Crystal	Case	Functional	Remark	Infrared intensity (per cell, field normal to the surface) [km/mol]
hydroxylated (101) face of α-cristobalite SiO₂ with 4.9 OH nm⁻² present as single silanols	band of the bend of OH bonded to Si (mixed with the Si-O stretch of OH bonded to Si; motion of the slab's own bonds; the lower in wavenumber of 2 such; 3 modes per cell) at the reacting site after the step O-HfCl3* + glycol → O-HfCl2(OCH2CH2OH)* + HCl (earlier: HfCl4 binds at O-H and loses Cl as HCl), 1.6 nm² per periodic cell	DFT-PBEsol	not checked against measurements; another conformer than in r2SCAN+rVV10; the product may have lower forms	160